Calculated properties

reaction Rh(acac)(cod)* → Rh(cod)* + acac* on Rh(111) precovered with 5.1 H per nm², 1.57 nm² cell, acac: acetylacetonate, cod: 1,5-cyclooctadiene; rev-vdW-DF2 (remark: DFT didn't follow the whole path; an earlier saddle may be higher); Rh–O distance in the transition state, breaking bond: 2.75 angstrom; magnitude of the imaginary vibrational wavenumber at the saddle point, slab kept rigid: 36 cm⁻¹; net charge on the adsorbate at the saddle point (Bader partitioning): -0.41 e; zero-point energy correction to the forward activation energy: -0.05 eV